DFT results

film of LaPd5 on 6H-SiC(000-1); DFT-r2SCAN; interface energy: 0.25 J/m2
C16H8I2N2O2 (P2_1/c, No. 14); r2SCAN+rVV10 shifted to the HSE06 gap; optical constant n at 589 nm: 1.30
AgPuI4 (P2/m, No. 10); r2SCAN+rVV10; hull distance: 26 meV/atom
Ni(O2)F (C222_1, No. 20); r2SCAN+U; Ni RMS displacement per axis at 0 K: 0.044 Å; O RMS displacement per axis at 0 K: 0.058 Å; F RMS displacement per axis at 0 K: 0.059 Å
Na2SrIrO4 (I-4m2, No. 119); DFT-r2SCAN; absolute value of the nuclear quadrupole coupling constant of iridium: 1111 MHz; highest-frequency Ir NQR line: 556 MHz; O quadrupolar asymmetry parameter η_Q: 0.13
La2IrPt3Si4 (P-4m2); DFT-r2SCAN; electric field gradient V_zz at Ir: -17.5 ×10²¹ V/m²; Ir quadrupolar asymmetry parameter η_Q: 0.00
BaTiO3 (C222_1, No. 20), interstitial H; DD-RSH-CAM (remark: further charges may be stable); donor ionization energy (+/0): 0.36 eV
RbNbO3 (P4mm), Hf on Nb's site, in the growth that favours it most; r2SCAN with HSE06 band edges (remark: further charges may be stable); defect formation energy at the valence band maximum (q = -1): 2.08 eV
Sc4Ir2Cu3 (P-3m1, No. 164); DFT-r2SCAN; electric field gradient V_zz at Ir: -20.8 ×10²¹ V/m²; Ir quadrupolar asymmetry parameter η_Q: 0.00; absolute value of the nuclear quadrupole coupling constant of iridium: 411 MHz; highest-frequency Ir NQR line: 205 MHz
BaMgP2O7 (P2_1/c, No. 14), calculated at 300 K; DFT-r2SCAN; phonon frequency below which 90% of the heat is carried for a grain size of 100 nm: 238 1/cm
Sc3Pd2AuIn3 (P-62m, No. 189); DFT-r2SCAN; electric field gradient V_zz at Au: 22.7 ×10²¹ V/m²; Au quadrupolar asymmetry parameter η_Q: 0.00; absolute value of the nuclear quadrupole coupling constant of gold: 300 MHz; highest-frequency Au NQR line: 150 MHz
NaRuO2 (C2/m, No. 12); DFT-r2SCAN; Curie point temperature: 241 K; spin-wave stiffness coefficient: 142 meV Å²; A_ex: 1.3 pJ/m
Sr12Au6In (Im-3), 197Au Mössbauer spectrum; DFT-r2SCAN; nuclear quadrupole splitting of Au: 1.93 mm/s; electric field gradient V_zz at Au: 17.9 ×10²¹ V/m²; Au quadrupolar asymmetry parameter η_Q: 0.28
NbIrZn (Cmcm, No. 63); DFT-r2SCAN; electric field gradient V_zz at Ir: -10.2 ×10²¹ V/m²; Ir quadrupolar asymmetry parameter η_Q: 0.95
V2Pd3Au2 (P-1, No. 2); DFT-r2SCAN; absolute value of the nuclear quadrupole coupling constant of gold: 59.6 MHz; highest-frequency Au NQR line: 32.8 MHz
Ti3Co4Ga (R-3m, No. 166); r2SCAN + SOC; MAE per unit volume: -0.0069 MJ/m³; MAE: -0.0011 meV per magnetic atom